Simulation summary

Ti6GaPb (P-6m2) (uniaxially strained by +3% along [11-20], zero transverse strain) was studied in PET-OMat-S (machine-learned potential), where its ΔE vs. the undeformed cell equals 5.995 meV atom⁻¹ and its uniaxial stress σ (positive in tension) equals 3.406 GPa.

Within PBE, Ru3Co2Ga5 (R-3m) is found to have a lattice parameter a of 4.199 Å, a c-axis lattice parameter of 25.87 Å, a density ρ of 9.704 g/cm3, a mean NN distance of 2.513 Å, a shortest Co–neighbor distance in the first coordination shell of 2.473 Å and a distance from cobalt to the furthest atom in its first coordination sphere of 2.952 Å.